Computed values

Q: What does r2SCAN give for gamma′-Fe3PtN?
A: The volume is 11.4 Å³/atom.

Q: What does r2SCAN give for Cs2 Ge4 Mg1 (Imm2, no. 44)?
A: The volume is 41.1 Å³/atom.

Task: estimate the r2SCAN result for N1 O4 Ta3 (P-3c1, no. 165).
Answer: volume 11.9 Å³/atom

Q: What does r2SCAN+rVV10 give for F2 N1 Ta1 (P4/nmm, no. 129)?
A: The volume is 11.5 Å³/atom.

Task: estimate the PBE0 result for Cs2 F5 La1 (Pnma, no. 62).
Answer: volume 22.3 Å³/atom

Task: estimate the r2SCAN+rVV10 result for BaHg3Sc2Os2O12 (Pn-3).
Answer: volume 12.4 Å³/atom

Task: estimate the r2SCAN result for Co2 Cu2 Pt1 (P4/mmm, no. 123).
Answer: volume 12.1 Å³/atom

Task: estimate the r2SCAN+rVV10 result for TiMoCo2Si2 (I-42d).
Answer: volume 13.8 Å³/atom